Simulation summary

crystal	symmetry	method	remark	elastic Debye temperature [K]
AgCd2GaS4	I-42m	PBEsol	-	238.2
Hf2Zr2C3	P-1	PBEsol	doubtful: it relaxed to a cell whose proportions differ from the given one's by over 8%	510.9
AgSnSb	Pbca	PET-MAD-S 1.6 (machine-learned potential)	-	135.6
Y2GaSnGe	Cm	MACE-MPA-0 (machine-learned potential)	-	271.1
Ti3VC3	Cmcm	PBEsol	-	779.0
Ta2Nb	I4/mmm	PBEsol	-	268.4
TiTa6W5	Immm	PBEsol	-	291.1
ordered Ga0.8Al0.2P0.2Sb0.8	Imm2	PET-OMAD-S (machine-learned potential)	-	259.9
Ta2CoSi2	Immm	PBEsol	doubtful: it relaxed to a cell whose proportions differ from the given one's by over 8%	484.8
MgHg2Te3	Imm2	PBEsol	-	144.9
Pu2TaRh9	P-3m1	PBEsol	-	350.9
Sc6ZnAl5	Cmmm	PBEsol	-	451.1
TiTaNi2Al2Si2	Pmm2	MACE-MPA-0 (machine-learned potential)	-	398.9
VRuRh4	P2/m	r2SCAN	-	507.9
MoZr2N3	P21/m	r2SCAN	-	531.4
HfTl2Ga	Fmmm	PBEsol	-	205.9